With hybrid DFT (HSE06), we obtain for MgMnTe2 (P-4m2) a calculated bandgap of 3.23 eV.

With DFT (PBEsol), we obtain for ZrAuGa (P-6m2) a calculated bandgap of 0.00 eV.

With hybrid DFT (HSE06), we obtain for TlPr3O6 (Cmc2_1) (remark: 4f levels left out) a calculated bandgap of 3.05 eV.

Calculations on Ga4GeSb2Te (I-42m) with DD-RSH-CAM with spin-orbit coupling yield a calculated bandgap of 0.71 eV.